| Formula | Space group | Case | Method | Lowest optical phonon at the zone centre (negative if imaginary) [cm⁻¹] |
|---|---|---|---|---|
| TiCo2Ni | P4/mmm | - | MACE-MPA-0 (machine-learned potential) | 173.9 |
| ScPtSb | F-43m | on the lattice of ScNiSb | DFT (PBEsol) | 206.7 |